[HSE06 on r2SCAN geometries] a-InGaZnO₄ obtained at a quenching rate of 270 K ps⁻¹, O atom (bonded to 1 In, 1 Ga and 2 Zn; to 2 In and 2 Zn without the defect; 3.44 Å from the defect) at interstitial H (charge +1; as a hydroxyl; nearest metals Zn at 2.3 Å, In at 2.6 Å, Ga at 2.6 Å, Zn at 2.7 Å and In at 3.0 Å) (remark: such values missed their lab check; a learned potential made the glass): quadrupole coupling C_Q of ¹⁷O = -1.98 MHz
[r2SCAN with semicore states] a-InGaZnO (In:Ga:Zn = 1:1:2), O atom (bonded to 1 In and 2 Ga at 1.86 to 2.10 Å), pristine, quenched model 6 (remark: such values missed their lab check; a learned potential made the glass): quadrupole coupling C_Q of ¹⁷O = 5.97 MHz
[r2SCAN] a-InGaZnO (In:Ga:Zn = 4:2:3), O atom (bonded to 3 In at 2.03 to 2.08 Å), pristine, quenched model 1 (remark: such values missed their lab check; a learned potential made the glass): quadrupole coupling C_Q of ¹⁷O = 4.37 MHz, field-gradient asymmetry η = 0.43
[HSE06 on r2SCAN geometries] a-InGaZnO (In:Ga:Zn = 3:1:2), O atom (bonded to 2 In and 1 Ga; to 3 In and 1 Ga without the defect; 2.77 Å from the defect) at an O vacancy (charge 0; the missing O was bonded to 2 In and 1 Ga; nearest metals In at 1.7 Å, In at 1.9 Å, Ga at 2.3 Å, In at 3.3 Å and In at 3.7 Å) (remark: such values missed their lab check; a learned potential made the glass; it may ionize in a larger cell): quadrupole coupling C_Q of ¹⁷O = -4.47 MHz
[HSE06 on r2SCAN geometries] amorphous In-Ga-Zn oxide (In:Ga:Zn = 2:2:1), O atom (bonded to 1 In and 2 Ga; to 2 In and 2 Ga without the defect; 2.91 Å from the defect) at interstitial H (charge +1; as a hydroxyl; nearest metals Ga at 2.5 Å, Ga at 2.5 Å, In at 2.6 Å, Ga at 2.7 Å and In at 3.1 Å) (remark: such values missed their lab check; a learned potential made the glass): quadrupole coupling C_Q of ¹⁷O = 5.34 MHz
[LAK on r2SCAN geometries] a-InGaZnO (In:Ga:Zn = 5:1:3), O atom (bonded to 3 In; 2.97 Å from the defect) at an O vacancy holding one H (charge +1; as H on metal; the missing O was bonded to 3 In and 1 Zn; nearest metals Zn at 1.8 Å, In at 2.2 Å, In at 2.3 Å, In at 2.5 Å and In at 3.6 Å) (remark: such values missed their lab check; a learned potential made the glass): quadrupole coupling C_Q of ¹⁷O = 3.78 MHz
[r2SCAN with semicore states] amorphous In-Ga-Zn oxide (In:Ga:Zn = 1:3:6), O atom (bonded to 4 Zn at 1.92 to 2.02 Å), defect-free, quenched sample 2 (remark: such values missed their lab check; a learned potential made the glass): quadrupole coupling C_Q of ¹⁷O = 0.71 MHz
[HSE06 on r2SCAN geometries] amorphous In-Ga-Zn oxide (In:Ga:Zn = 1:3:2), O atom (bonded to 1 In, 1 Ga and 2 Zn; 3.90 Å from the defect) at an O vacancy (charge +2; the missing O was bonded to 2 In and 1 Zn; nearest metals In at 2.2 Å, In at 2.5 Å, Zn at 2.7 Å, Ga at 3.4 Å and Ga at 3.5 Å) (remark: such values missed their lab check; a learned potential made the glass; includes a lasting rearrangement of the glass): quadrupole coupling C_Q of ¹⁷O = -2.55 MHz
[LAK on r2SCAN geometries] a-InGaZnO (In:Ga:Zn = 1:1:4), O atom (bonded to 1 Ga and 3 Zn; 2.89 Å from the defect) at interstitial H (charge -1; as a hydroxyl; nearest metals Zn at 2.4 Å, Zn at 2.6 Å, Zn at 2.6 Å, Ga at 2.7 Å and In at 2.7 Å) (remark: such values missed their lab check; a learned potential made the glass; the structure isn't a minimum in HSE06; it may ionize in a larger cell; metals trap two of the electrons, and in HSE06 such forms are almost never as stable as charge +1): quadrupole coupling C_Q of ¹⁷O = 2.40 MHz
[r2SCAN with semicore states] amorphous Ga-Zn oxide (Ga:Zn = 1:5), O atom (bonded to 4 Zn at 1.92 to 1.97 Å), defect-free, quenched sample 2 (remark: such values missed their lab check; a learned potential made the glass; the sign means little, as η is near 1): quadrupole coupling C_Q of ¹⁷O = 1.59 MHz
[LAK on r2SCAN geometries] non-crystalline In-Ga oxide of metal composition In:Ga = 3:1, O atom (bonded to 4 In; 3.50 Å from the defect) at an O vacancy (charge 0; the missing O was bonded to 2 In and 1 Ga; nearest metals Ga at 1.6 Å, In at 2.2 Å, In at 2.6 Å, Ga at 3.0 Å and In at 3.6 Å) (remark: such values missed their lab check; a learned potential made the glass): quadrupole coupling C_Q of ¹⁷O = -2.03 MHz
[r2SCAN] amorphous In-Zn oxide (In:Zn = 5:1), O atom (bonded to 2 In and 1 Zn at 2.04 to 2.08 Å), defect-free, quenched sample 2 (remark: such values missed their lab check; a learned potential made the glass): quadrupole coupling C_Q of ¹⁷O = 2.71 MHz, field-gradient asymmetry η = 0.62
[r2SCAN with semicore states] non-crystalline In-Ga oxide of metal composition In:Ga = 2:1, O atom (bonded to 1 In and 2 Ga at 1.83 to 2.13 Å), pristine, quenched model 1 (remark: such values missed their lab check; a learned potential made the glass): quadrupole coupling C_Q of ¹⁷O = 5.82 MHz
[HSE06 on r2SCAN geometries] a-InGaZnO (In:Ga:Zn = 3:1:1), O atom (bonded to 2 In, 1 Ga and 1 Zn; 3.97 Å from the defect) at an O vacancy (charge 0; the missing O was bonded to 1 In and 2 Ga; nearest metals Ga at 1.6 Å, In at 1.7 Å, Ga at 2.4 Å, Zn at 2.6 Å and In at 3.4 Å) (remark: such values missed their lab check; a learned potential made the glass; the sign means little, as η is near 1): quadrupole coupling C_Q of ¹⁷O = -3.46 MHz
[LAK on r2SCAN geometries] amorphous In-Ga-Zn oxide (In:Ga:Zn = 4:1:1), O atom (bonded to 2 In and 1 Ga; 3.99 Å from the defect) at interstitial H (charge +1; as a hydroxyl; nearest metals In at 2.6 Å, In at 2.6 Å, In at 2.7 Å, In at 3.2 Å and In at 3.5 Å) (remark: such values missed their lab check; a learned potential made the glass; the structure isn't a minimum in HSE06): quadrupole coupling C_Q of ¹⁷O = 4.69 MHz
[r2SCAN] non-crystalline In-Zn oxide of metal composition In:Zn = 1:3, O atom (bonded to 2 In and 2 Zn; 3.41 Å from the defect) at interstitial H (charge -1; as H on metal; nearest metals Zn at 1.6 Å, Zn at 1.8 Å, Zn at 1.8 Å, Zn at 2.5 Å and Zn at 3.3 Å) (remark: such values missed their lab check; a learned potential made the glass; usually not the lowest form at this charge): quadrupole coupling C_Q of ¹⁷O = 1.33 MHz, field-gradient asymmetry η = 0.49